Formula & System & Functional & Remark & net Mo GPC at 100 °C [atoms/nm²] & net Si GPC at 100 °C [atoms/nm²] & net Mo GPC at 200 °C [atoms/nm²] & net Si GPC at 200 °C [atoms/nm²] & net Mo GPC at 300 °C [atoms/nm²] & net Si GPC at 300 °C [atoms/nm²] \\
\hline
AB-type thermal ALD of MoSi$_2$ on silicon-terminated hexagonal MoSi$_2$(10$\bar{1}$1) (A = Mo(PF$_3$)$_6$, B = SiH$_3$Cl) & doses: 10 Pa for 2 s then 100 Pa for 10 s, with 5 s purges & a mean-field microkinetic model on rev-vdW-DF2 (worse than guessing on published processes) & this model missed its lab check; no growth of MoSi2; that may be false, as this functional puts deposition too far uphill & 0.00 & 0.00 & 0.00 & 0.00 & 0.00 & 0.00 \\